Simulation summary

Cs2MgNp2Se6 [C2/m] by r2SCAN+rVV10 → distance between the nearest magnesium and selenium atoms 2.81 Å, distance between the nearest neptunium and selenium atoms 2.83 Å, distance between the nearest cesium and selenium atoms 3.58 Å